DFT results

- (101)-oriented V5Se4 surface (space group I4/m), film thickness 9.2 Å: HSE06 hybrid DFT (remark: doubtful: the cells may differ in a second way, such as a distortion that only some of them made, so their differences needn't come from the stated change) D(E) averaged from about 0.2 eV below to about 0.2 eV above EF 0.410 states/eV per atom
- InAu2Sb (space group R-3m): r2SCAN-L D(E) averaged from about 0.2 eV below to about 0.2 eV above EF 0.458 states/eV per atom, mean magnitude of the group velocity on the Fermi surface 10.48 10⁵ m/s
- Ag2Cu7 (space group R-3): DFT-LDA D(E) averaged from about 0.2 eV below to about 0.2 eV above EF 0.293 states/eV per atom
- (110)-oriented MnRh2Ga surface (space group Fm-3m), film thickness 10.6 Å: GGA-PBEsol D(E) averaged from about 0.2 eV below to about 0.2 eV above EF 0.835 states/eV per atom, spin polarisation near the Fermi level 48.02 %, largest local spin magnetic moment μ_spin 3.791 μ_B
- (0001)-oriented CrPd3Cu3 surface (space group P63/m), film thickness 4.4 Å: HSE06 hybrid DFT (remark: not the ground state) D(E) averaged from about 0.2 eV below to about 0.2 eV above EF 0.386 states/eV per atom, spin polarisation near the Fermi level 23.44 %, largest local spin magnetic moment μ_spin 3.842 μ_B
- (10-10)-oriented La3Pd2CuIn3 surface (space group P-62m), film thickness 19.7 Å: HSE06 hybrid DFT D(E) averaged from about 0.2 eV below to about 0.2 eV above EF 0.570 states/eV per atom
- YPtAg2 (space group I4/mmm), (100) surface, 4.0 Å film: r2SCAN meta-GGA D(E) averaged from about 0.2 eV below to about 0.2 eV above EF 0.611 states/eV per atom
- (110)-oriented Mg3La4Y surface (space group P4/mmm), film thickness 13.6 Å: HSE06 hybrid DFT D(E) averaged from about 0.2 eV below to about 0.2 eV above EF 1.033 states/eV per atom
- (100)-oriented FeCo5Ni2 surface (space group I4/mmm), film thickness 8.7 Å: r2SCAN meta-GGA D(E) averaged from about 0.2 eV below to about 0.2 eV above EF 0.898 states/eV per atom, spin polarisation near the Fermi level -65.77 %, largest local spin magnetic moment μ_spin 3.163 μ_B
- (110)-oriented ordered W0.5Mo0.5Pt2 surface (space group P4/mmm), film thickness 7.8 Å: GGA-PBEsol D(E) averaged from about 0.2 eV below to about 0.2 eV above EF 0.894 states/eV per atom
- (100)-oriented Ta6Nb5 surface (space group C2/m), film thickness 11.7 Å: r2SCAN meta-GGA D(E) averaged from about 0.2 eV below to about 0.2 eV above EF 1.220 states/eV per atom
- (11-20)-oriented SrZnSi surface (space group P63/mmc), film thickness 6.4 Å: GGA-PBEsol D(E) averaged from about 0.2 eV below to about 0.2 eV above EF 0.520 states/eV per atom
- (101)-oriented HfTi2Al4 surface (space group I4/mmm), film thickness 4.1 Å: HSE06 hybrid DFT D(E) averaged from about 0.2 eV below to about 0.2 eV above EF 0.917 states/eV per atom
- (110)-oriented RuIr2Co surface (space group P4/mmm), film thickness 5.7 Å: optPBE-vdW D(E) averaged from about 0.2 eV below to about 0.2 eV above EF 1.490 states/eV per atom, largest local spin magnetic moment μ_spin 1.276 μ_B
- MnFe3PtPd (space group Pmm2): HSE06 hybrid DFT D(E) averaged from about 0.2 eV below to about 0.2 eV above EF 0.332 states/eV per atom, spin polarisation near the Fermi level -40.86 %, largest local spin magnetic moment μ_spin 3.979 μ_B
- (0001)-oriented Ta3S4 surface (space group P63/m), film thickness 8.3 Å: r2SCAN meta-GGA D(E) averaged from about 0.2 eV below to about 0.2 eV above EF 0.556 states/eV per atom